DFT results

crystal	theory	remark	result
Cu2MgSiS4(110)/InGaAs2(100) [zincblende (110)]	r²SCAN+rVV10	-	work of separation 0.40 J/m²; shortest distance across 2.65 Å; interface dipole 0.38 eV
Nb4N5(100)/Zn2V2O7(111)	r²SCAN+rVV10	this method failed a lab check: work of separation	work of separation 2.11 J/m²
TiAl(101)/HfO2(011) [Pbca]	r²SCAN+rVV10	this method failed a lab check: work of separation	work of separation 1.82 J/m²
MgAg(110)/TiO2(101) [I4_1/amd]	r²SCAN+rVV10	this method failed a lab check: work of separation	work of separation 1.30 J/m²
P63/mcm Ti5Si3(10-10) on C2/c Bi2Ti4O11(100)	r²SCAN+rVV10	this method failed a lab check: work of separation	work of separation 3.06 J/m²
Nb(100)/Nb3Pt(100)	r²SCAN+rVV10	-	work of separation 4.39 J/m²; shortest distance across 2.50 Å; contact potential -0.17 eV
NiAl(110) on KCl(001) (rock salt structure)	r²SCAN+rVV10	this method failed a lab check: a work of adhesion's change between two substrates	work of separation 0.26 J/m²; work of adhesion (at most twice the metal's surface energy) 0.26 J/m²; contact angle 151 degrees
Im-3m Cr(100) on P3121 Te(10-10)	r²SCAN+rVV10	this method failed a lab check: work of separation	work of separation 2.17 J/m²
Ag(001) coating on B-terminated Mo2B(001)	r²SCAN+rVV10	-	work of separation 2.35 J/m²; work of adhesion (at most twice the metal's surface energy) 2.35 J/m²; spacing 1.69 Å
P42/mnm MnF2(101) on R-3m CuInO2(01-12)	r²SCAN+rVV10	-	work of separation 0.84 J/m²; shortest distance across 2.12 Å; interface dipole 0.13 eV
ZrPtGe(001)/NiGe(101)	r²SCAN+rVV10	-	work of separation 3.02 J/m²; shortest distance across 2.48 Å; contact potential -0.26 eV
Pm-3m ThTe(110) on I4/mcm CuAl2(110)	r²SCAN+rVV10	-	work of separation 1.75 J/m²; shortest distance across 2.77 Å; contact potential -1.86 eV
Fddd Sc2S3(001) on P42/nmc HfO2(100)	r²SCAN+rVV10	-	work of separation 1.42 J/m²; shortest distance across 2.11 Å; interface dipole 1.20 eV
V2AlC(0001)/CuS2(100)	r²SCAN+rVV10	-	work of separation 4.83 J/m²; shortest distance across 2.24 Å; contact potential -0.40 eV
HfMo2(111)/InSb(111)A	r²SCAN+rVV10	this method failed a lab check: work of separation	work of separation 3.05 J/m²
Sr(001) coating on NbB(010)	r²SCAN+rVV10	-	work of separation 1.40 J/m²; work of adhesion (at most twice the metal's surface energy) 0.84 J/m²; contact angle 0 degrees; spacing 2.73 Å
Co2MnSi(111)/Ca4Sb2O(001)	r²SCAN+rVV10	this method failed a lab check: work of separation	work of separation 1.65 J/m²
2L-ScTe3	r²SCAN+rVV10	this method failed a lab check: work of separation	work of separation 0.389 J/m²
Ge(110)/ScAl3N4(010) [wurtzite (11-20)]	r²SCAN+rVV10	-	work of separation 1.47 J/m²; shortest distance across 1.92 Å; interface dipole 1.68 eV
6H SiC(0001)B/hexagonal MoTe2(0001)	r²SCAN+rVV10	-	work of separation 0.70 J/m²; shortest distance across 2.64 Å; interface dipole 0.62 eV
Nb2O5(001)/InGaP2(100) [zincblende (110)]	r²SCAN+rVV10	-	work of separation 0.56 J/m²; shortest distance across 1.62 Å; interface dipole 0.12 eV
Ag2SO4(001)/Ba2BiSbO6(10-11)	r²SCAN+rVV10	-	work of separation 0.99 J/m²; shortest distance across 2.21 Å; interface dipole 2.58 eV
Sb2Se3(101)/RbHoO2(10-14)	r²SCAN+rVV10	-	work of separation 0.25 J/m²; shortest distance across 2.83 Å; interface dipole 1.01 eV
ScSi(001)/Bi2Te2Se(0001)	r²SCAN+rVV10	this method failed a lab check: work of separation	work of separation 0.65 J/m²
LiTl(110)/Nb(110)	r²SCAN+rVV10	-	work of separation 2.19 J/m²; shortest distance across 2.88 Å; contact potential -1.04 eV
cubic GeTe(110)/Si2CN4(100)	r²SCAN+rVV10	-	work of separation 0.65 J/m²; shortest distance across 1.92 Å; interface dipole -0.84 eV
TiAl3(001)/orthorhombic perovskite BaTiO3(010)	r²SCAN+rVV10	this method failed a lab check: work of separation	work of separation 1.68 J/m²
TiN(001) coating on N-terminated Ta2N(−12−11)	r²SCAN+rVV10	-	work of separation 2.35 J/m²; work of adhesion (at most twice the metal's surface energy) 2.35 J/m²; contact angle 71 degrees; spacing 1.69 Å
HfN(100)/BaSe3(001)	r²SCAN+rVV10	this method failed a lab check: work of separation	work of separation 1.90 J/m²
TmTl(110)/WTe2(001)	r²SCAN+rVV10	-	work of separation 0.93 J/m²; shortest distance across 3.03 Å; contact potential -0.67 eV
RbLuS2(0001)/SrZnO2(001)	r²SCAN+rVV10	-	work of separation 0.33 J/m²; shortest distance across 2.89 Å; interface dipole -1.60 eV
AlP(110)/BaTe(100)	r²SCAN+rVV10	-	work of separation 0.41 J/m²; shortest distance across 2.76 Å; interface dipole 1.23 eV